Calculated properties

## BaCuS3Sc (Cmcm, no. 63)
HSE06 hybrid DFT results
magnetic moment: 0.00 μB/atom

## BaO6SrZr2 (P4/mmm, no. 123)
HSE06 hybrid DFT results
magnetic moment: 0.00 μB/atom

## calcium yttrium oxoborate (Cm, no. 8)
HSE06 hybrid DFT results
magnetic moment: 0.00 μB/atom

## KTe10Zr5 (P-1, no. 2)
DFT-LDA results
magnetic moment: 0.00 μB/atom

## Al8B16Bi7FeO48 (C2, no. 5)
r2SCAN meta-GGA results
remark: the magnetic order is undecided
magnetic moment: 0.06 μB/atom

## Ag2HgSSe3Sn (Cm, no. 8)
r2SCAN+rVV10 results
magnetic moment: 0.00 μB/atom

## Ca2MnO6Zr (P2_1/c, no. 14)
r2SCAN+U results
magnetic moment: 0.00 μB/atom

## elemental silicon
HSE06 hybrid DFT results
magnetic moment: 0.00 μB/atom

## SrMg7Al16Ge8N32 (I-42m)
r2SCANh results
magnetic moment: 0.00 μB/atom

## CFe2Ga2Y2 (C2/m, no. 12)
DFT (PBEsol) results
magnetic moment: 0.00 μB/atom

## Cd2MgSe4Zn (I-4, no. 82)
HSE06 hybrid DFT results
magnetic moment: 0.00 μB/atom

## WCd7Zn8Si16P32 (I-4)
r2SCAN meta-GGA results
magnetic moment: 0.00 μB/atom